Computed values

L12 NbZn3
functional: DFT (PBEsol)
bulk modulus B: 140 GPa

LiBe2SiGe (space group P4/nmm), -1.5% biaxial strain in the (001) plane, other dimensions held
functional: DFT (PBE)
mean NN distance: 2.363 Å
minimum first-shell distance around Be: 2.188 Å
largest Be–ligand distance in the first coordination shell: 2.377 Å